Mg2RuIn [P63/mmc]; HSE (remark: doubtful: it includes the strain energy of another functional's geometry); formation energy: -0.1 eV/atom
HfIrCu2 [P4/mmm]; GGA-PBEsol; formation energy: -0.3 eV/atom